DFT results

DFT (LDA) predicts that TiO2 in its rutile form ((100) film strained 50% of the way to the lattice of WO2, space group Pnnm, the ideal rutile cell's axes, single domain at 0 K and fixed strain) (remark: the same calculation in r2SCAN+rVV10 missed its lab check; undoped rutile TiO2 comes out much too soft) has a large-signal out-of-plane permittivity over ±1 MV/cm of 124, an out-of-plane polarization change ΔP⊥ under an applied field of 1 MV/cm of 10.93 μC/cm2 and a stored energy density U (E = 1 MV/cm, out of plane) of 5.32 J/cm³.